Calculated properties

1. EuHg3 [P6_3/mmc]: MGGAC (remark: not the ground state) near-Fermi-level density of states (DOS, window half-width ≈ 0.2 eV) 0.806 states/eV per atom, spin polarization ratio near the Fermi energy 40.88 %, highest spin moment of any atom 6.594 Bohr magnetons
2. beta-FeB [Pnma], (001) surface, 7.9 Å film: r2SCAN near-Fermi-level density of states (DOS, window half-width ≈ 0.2 eV) 0.446 states/eV per atom, spin polarization ratio near the Fermi energy -37.03 %, highest spin moment of any atom 2.488 Bohr magnetons
3. Ti2Nb2In [C2/m], (010) surface, 11.1 Å film: r2SCAN near-Fermi-level density of states (DOS, window half-width ≈ 0.2 eV) 1.202 states/eV per atom
4. Hf2RuRh [P4/mmm], (110) face, slab thickness = 9.1 Å: LDA near-Fermi-level density of states (DOS, window half-width ≈ 0.2 eV) 0.481 states/eV per atom
5. TiFe2In [P4/mmm], (110) face, slab thickness = 8.5 Å: PBEsol (remark: doubtful) near-Fermi-level density of states (DOS, window half-width ≈ 0.2 eV) 0.931 states/eV per atom, spin polarization ratio near the Fermi energy -27.90 %, highest spin moment of any atom 1.873 Bohr magnetons
6. Ti3W3Al2 [R32], (10-10) face, slab thickness = 4.1 Å: optB88-vdW near-Fermi-level density of states (DOS, window half-width ≈ 0.2 eV) 0.985 states/eV per atom
7. Fe2CoPt2Ni [P4mm]: mTASK near-Fermi-level density of states (DOS, window half-width ≈ 0.2 eV) 0.785 states/eV per atom, spin polarization ratio near the Fermi energy -70.72 %, highest spin moment of any atom 3.432 Bohr magnetons
8. Ir6Al2B, (111) film, about 9 Å thick (on the ordered crystal's own axes), with Ga for the outermost Al: LDA near-Fermi-level density of states (DOS, window half-width ≈ 0.2 eV) 0.879 states/eV per atom
9. MnPtGe [P-6m2]: PBEsol+SOC near-Fermi-level density of states (DOS, window half-width ≈ 0.2 eV) 0.481 states/eV per atom, highest spin moment of any atom 3.416 Bohr magnetons, magnitude of the largest atomic orbital magnetic moment 0.032 Bohr magnetons
10. Co3Pt4Ni [I4/mmm], (100) face, slab thickness = 3.8 Å: PBEsol near-Fermi-level density of states (DOS, window half-width ≈ 0.2 eV) 1.570 states/eV per atom, spin polarization ratio near the Fermi energy -70.80 %, highest spin moment of any atom 2.109 Bohr magnetons
11. IrCo2Ni, (11-20) thin film, around 8 angstroms thick, outermost cobalt swapped out for ruthenium: PBEsol near-Fermi-level density of states (DOS, window half-width ≈ 0.2 eV) 1.454 states/eV per atom, spin polarization ratio near the Fermi energy -22.43 %, highest spin moment of any atom 1.663 Bohr magnetons
12. V2S [P4/nmm], two-dimensional structure, 3-layer slab: rVV10 near-Fermi-level density of states (DOS, window half-width ≈ 0.2 eV) 0.808 states/eV per atom
13. L10 TaIr, (110) face, slab thickness = 6.0 Å: r2SCAN+SOC near-Fermi-level density of states (DOS, window half-width ≈ 0.2 eV) 1.255 states/eV per atom
14. Y6MnAs2 [P-62m], (10-10) face, slab thickness = 6.7 Å: HSE06 near-Fermi-level density of states (DOS, window half-width ≈ 0.2 eV) 0.443 states/eV per atom, highest spin moment of any atom 4.246 Bohr magnetons
15. VWAsP [Pmn21], (010) surface, 11.4 Å film: rMS-RPBEl near-Fermi-level density of states (DOS, window half-width ≈ 0.2 eV) 0.534 states/eV per atom
16. LaPdSi [P6_3/mmc]: HSE06 near-Fermi-level density of states (DOS, window half-width ≈ 0.2 eV) 0.554 states/eV per atom